Computed values

## NaSr3BiO6 in R-3c
PBE0@PBE results
calculated band gap: 4.0 eV

## GeSi3O8 in C2
DFT-PBE results
directionally averaged hole effective mass (harmonic mean): 2.362 mₑ

## NaSc2FeO6 in R-3
DFT-r2SCAN results
E_f: -2.6 eV atom⁻¹

## double perovskite La2CrFeO6 in R-3, +3% uniaxial strain along [1-100]
DFT-PBEsol results
net magnetic moment μ: 0.2 μ_B/atom

## PbSi3C in C2/m
rev-vdW-DF2 results
calculated band gap: 0.0 eV

## SnWO5 in I4mm
DFT (LDA) results
calculated direct band gap: 2.002 eV

## ferroelectric lithium metaniobate in R3c
WC results
calculated direct band gap: 3.323 eV
lab value: smallest direct gap = 3.8 eV (single crystal, optical absorption)

## TiMo2ReS8 in P3m1, lattice parameters set to ZrMo2ReS8 values
PBE+D3(BJ) results
net magnetic moment μ: 0.0 μ_B/atom